Simulation summary

formula, symmetry, case, functional, remark, result
"alpha-cristobalite SiO2 (101) surface, single silanol coverage 4.9 /nm²", -, "reaction O-SiMe2(NMe2)* + H2O → O-SiMe2(OH)* + HNMe2 (co-reactant's ligand exchange; following O-H* + SiMe2(NMe2)2 → O-SiMe2(NMe2)* + HNMe2; the grafted Si is bonded to one O of the surface), A = 1.63 nm² per surface cell", ωB97M-V//r2SCAN+rVV10, r2SCAN+rVV10 missed its lab check on barriers; a higher saddle may lie on the way, activation barrier (from the adsorbed state) 0.96 eV; transition-state energy (relative to the separated reactants) 0.27 eV; reverse barrier (from the adsorbed products) 0.72 eV
surface step CH2* + O* → CH* + OH* on the (111) face of nickel, -, -, harmonic transition-state theory on optB88-vdW//rev-vdW-DF2, the same calculation in rev-vdW-DF2 missed its lab check on barriers, "log10 of the forward rate constant in s⁻¹ (200 °C, per site at unit coverages) 1.2; log10 of the forward rate constant in s⁻¹ (300 °C, per site at unit coverages) 3.3; log10 of the forward rate constant in s⁻¹ (400 °C, per site at unit coverages) 4.8; log10 of the backward rate constant in s⁻¹ (300 °C, per site at unit coverages) 2.0"
Zr–O bond cleavage in ZrF3-OZr(OH)3 (a cluster model of ZrO2) by HF in aqueous solution, -, "explicit solvation by 3 further H2O, 1 mol dm⁻³ etchant, mechanism in which the metal first coordinates the new ligand", ωB97M-V/C-PCM//B3LYP-D4, "this method missed its lab check; the change with temperature is unreliable; another path, with a much lower barrier, may be taken instead; the metal has fewer neighbors than in many solids, so may react far more easily than its film; the metal may hold too few waters; ωB97M-V's barriers on metals are below measured ones; forms with a further bridge, which can be much lower, were left out", "log10 of the Eyring rate per bond in s⁻¹ (80 °C, 1 mol/L of etchant) 3.0"
a 6-atom Mg cluster on W(110), -, unreacted with the surface, r2SCAN+rVV10, "this method missed its lab check; a larger cell may hold a lower, longer shape", energy of the heaped or upright form less the flat-lying form 1.58 eV
"silicon (amorphous, hydrogenated, 10 at.% H, cell formula H12Si108)", -, "reaction Si-Si + H2O → Si-OH + H-Si of one molecule with one Si-Si bond, at one 2.35 Å bond picked as typical, with the attacked Si bonded to 4 Si, and the leaving Si to 4 Si at angles of 98°, 100° and 102° to the bond, before the molecule comes", r2SCAN+rVV10, a learned potential made the glass, Bader charge of the attacked Si 0.03 e; Bader charge of the leaving Si 0.05 e
reaction CHBrI2(g) + e⁻ → CHI2⁺(g) + Br(g) + 2e⁻, -, -, B2GP-PLYP-D3(BJ)//ωB97X-D3(BJ), this method's mean absolute error is over its lab check's limit, thermochemical threshold energy at 0 K 10.16 eV
"adsorption structure of H2S on bare, non-hydroxylated m-ZrO2(001)", -, "coverage 0.93 per nm², reacted: split into SH (on Zr) and H (on O), 1 S-H bond opened", HSE06-D3//r2SCAN+rVV10, "not checked against measurements; the surface is metastable, as it has a lower form; other products may be lower", reactive adsorption energy from the gas (negative if exothermic) -2.74 eV
InGaZnO4, P2/m, "Sn on In's site next to a vacancy of Zn, Ga and Zn ordered in rows, charge 0, spin 1/2, on the In site with 6 O at a mean 2.19 Å, about C1 symmetry, nucleus: Sn with 6 O at 2.02 to 2.15 Å, part of the defect, 4.66 Å from the atom with the most spin", HSE06, this charge is never the stable one; the isotropic part lacks core polarization, principal ¹¹⁹Sn hyperfine value (smallest in size) 14.8 MHz; principal ¹¹⁹Sn hyperfine value (middle in size) 16.4 MHz; principal ¹¹⁹Sn hyperfine value (largest in size) 16.5 MHz
isolated neutral Cu–Lu atom pair, -, "pair energy minus the sum of the isolated-atom energies, lowest state found", scalar-relativistic LDA, not checked against measurements, interaction energy (1.4 Å apart) 18.25 eV; interaction energy (1.5 Å apart) 10.62 eV; interaction energy (1.6 Å apart) 5.849 eV; interaction energy (1.8 Å apart) 0.652 eV; interaction energy (2 Å apart) -1.726 eV; interaction energy (2.2 Å apart) -2.760 eV
gas-phase dissociative ionization e⁻ + TiCl(OMe)2 → Ti(OMe)2 + Cl⁺ + 2 e⁻, -, -, r2SCAN-D4//ωB97X-D3(BJ), not checked against measurements, thermochemical threshold energy at 0 K 18.05 eV
wurtzite Al0.67Sc0.33N with Ge on 18.8% of the cation sites and compensating vacancies on 6.25% of the cation sites, -, "stress-free, one quasi-random Al20Sc16Ge9N48 cell, single domain", r2SCAN+rVV10, -, clamped-ion piezoelectric constant e33 -0.46 C/m²; internal-strain part of the piezoelectric constant e33 2.96 C/m²; clamped-ion elastic constant C33 371 GPa
a 4-atom Ag cluster on bare TaC(100), -, unreacted with the surface, r2SCAN+rVV10, this method missed its lab check, energy of the heaped or upright form less the flat-lying form 0.53 eV